Calculated properties

bare AlN(10-10), C atom (in C2H5Zn; bonded to 2 H, C and Zn) of the adsorbed product of the step ZnEt2 → ZnEt* + Et*, coverage 1.08 per nm² | r2SCAN+rVV10 (remark: the product may have lower forms) | bond length C-H: 1.09 Å | bond length C-C: 1.54 Å | bond length C-Zn: 1.93 Å | height above the adsorbate-free surface's top heavy atom: 3.1 Å
fluorinated bixbyite Y2O3(111) at a bridging F coverage of 3.1 nm⁻², C atom (in C2H5S; bonded to 2 H, C and S) of reacted EtSH (split into C2H5S (on Y) and H (on O)), θ = 0.52 nm⁻² | r2SCAN+rVV10 (remark: other products may be lower) | bond length C-H: 1.09 Å | bond length C-C: 1.52 Å | bond length C-S: 1.83 Å | height above the adsorbate-free surface's top heavy atom: 2.3 Å
TiO2(001) (anatase, hydroxylated, terminal OH at 4.7 nm⁻²), C atom (bonded to 2 H and 2 C; one of 4 alike) of intact adsorbed HexSH, θ = 0.78 nm⁻² | r2SCAN+rVV10 (remark: the real surface's full reconstruction is left out) | bond length C-H: 1.10 Å | bond length C-C: 1.52 Å | height above the adsorbate-free surface's top heavy atom: 2.2 Å
α-cristobalite SiO2(101) with 4.9 single silanols per nm², C atom (in C7H9MgO3; bonded to H, O and 2 C) of the adsorbed product of the step O-Mg(EtCp)* + O3 → O-Mg(EtCpO3)* (earlier: Mg(EtCp)2 binds at O-H and loses EtCp as EtCpH), coverage 0.61 per nm² | r2SCAN+rVV10 (remark: the product may have lower forms) | bond length C-H: 1.10 Å | bond length C-O: 1.44 Å | shortest bond length C-C: 1.50 Å | longest bond length C-C: 1.58 Å | height above the adsorbate-free surface's top heavy atom: 2.2 Å
hydroxyl-terminated wurtzite ZnO(0001) with bridging OH at a surface density of 5.6 nm⁻², C atom (in CH3O; bonded to 3 H and O) of the adsorbed product of the step OH* + MeOH → OMe* + H2O, θ = 0.92 nm⁻² | r2SCAN+rVV10 (remark: the slab has an unscreened polarization field; the product may have lower forms) | bond length C-H: 1.10 Å | bond length C-O: 1.40 Å | height above the adsorbate-free surface's top heavy atom: 1.4 Å
Si3N4(0001) (β phase, NH2: 6.0 nm⁻², NH: 6.0 nm⁻²), C atom (in a molecule with no bond to the surface; bonded to 2 H, N and C) of intact adsorbed (3-aminopropyl)triethoxysilane, θ = 0.67 nm⁻² | r2SCAN+rVV10 | bond length C-H: 1.10 Å | bond length C-N: 1.46 Å | bond length C-C: 1.53 Å | height above the adsorbate-free surface's top heavy atom: 2.8 Å
F-terminated amorphous HfO2 (6.7 F nm⁻²), C atom (bonded to 3 H and In; C-In 2.19 Å) of intact adsorbed InMe3, θ = 0.84 nm⁻² | r2SCAN+rVV10 (remark: one small patch, and a learned potential made the glass; the surface is metastable, as it has a lower form) | bond length C-H: 1.09 Å | height above the adsorbate-free surface's top heavy atom: -0.6 Å
bare Cu(111), C atom (bonded to 3 H and C; one of 4 alike) of intact adsorbed Zr(NEtMe)4, coverage 0.67 per nm² | r2SCAN+rVV10 | bond length C-H: 1.09 Å | bond length C-C: 1.53 Å | height above the adsorbate-free surface's top heavy atom: 6.8 Å
Si(100)-(2×1), with one Br on each dimer atom, C atom (in CH3; bonded to 3 H, and to Si of the surface) of reacted AlMe2Cl (split into CH3AlBrCl (with Br from the slab, with no bond to the surface) and CH3 (on Si)), coverage 0.85 per nm² | r2SCAN+rVV10 (remark: other products may be lower) | bond length C-H: 1.09 Å | bond length C-Si (to the surface): 1.87 Å | height above the adsorbate-free surface's top heavy atom: -0.2 Å
clean rutile SnO2(110), C atom (in C9H17HfN2; bonded to H, 2 C and Hf; one of 5 alike) of reacted HfCp(NMe2)3 (split into C9H17HfN2 (on O) and C2H6N (on Sn)), θ = 0.78 nm⁻² | r2SCAN+rVV10 (remark: other products may be lower) | bond length C-H: 1.08 Å | shortest bond length C-C: 1.41 Å | longest bond length C-C: 1.42 Å | bond length C-Hf: 2.51 Å | height above the adsorbate-free surface's top heavy atom: 3.7 Å
bare Cu2O(111), C atom (in C13H17HfO; bonded to 3 H and O) of reacted Hf(MeCp)2Me(OMe) (split into C13H17HfO (on O) and CH3 (on Cu)), coverage 0.81 per nm² | r2SCAN+rVV10 (remark: another termination may be more stable; the surface is metastable, as it has a lower form; includes a rearrangement of the slab; other products may be lower) | bond length C-H: 1.10 Å | bond length C-O: 1.40 Å | height above the adsorbate-free surface's top heavy atom: 2.3 Å
bare Pt(111) surface, C atom (bonded to H, 2 C and Hf; one of 5 alike) of intact adsorbed HfCp(NMe2)3, θ = 0.94 nm⁻² | r2SCAN+rVV10 | bond length C-H: 1.08 Å | shortest bond length C-C: 1.40 Å | longest bond length C-C: 1.42 Å | bond length C-Hf: 2.59 Å | height above the adsorbate-free surface's top heavy atom: 5.2 Å